With WC, we obtain for the (010) ZnGePAs surface [Cc] (t_film = 3.9 Å) an ionization potential of 5.55 eV.

With HSE06 hybrid DFT, we obtain for a freestanding sheet of VTe₅ a work function of 4.33 eV.

With SG4, we obtain for the (100) surface of Pt4CuAl3 [Fmmm] (9.9 Å film) (remark: doubtful) a density of states within about 0.2 eV of the Fermi level of 0.390 states/eV per atom.

Calculations on Ce₄Cu₄O₄Te₃S [I4mm] with SOGGA yield a largest spin moment on one atom of 0.894 μB.